Computed values

PBEsol (partly with r²SCAN force constants) + T-matrix and Boltzmann transport predicts that an iron interstitial defect in monoclinic gallium oxide (q = +3, 5 unpaired e⁻, directional avg., excl. free-carrier scattering) (remark: the same calculation in r2SCAN missed its lab check on dopants that give free carriers; the defect's scattering is probably a little low; leaves out scattering by the defect's spin or reorientation; rough, as a distortion around the defect is nearly unstable) has a defect density required to reduce the lattice thermal conductivity by 10% at 300 K of 1.4e+19 cm^-3 and a defect density required to reduce the lattice thermal conductivity by 50% at 300 K of 2.3e+20 cm^-3.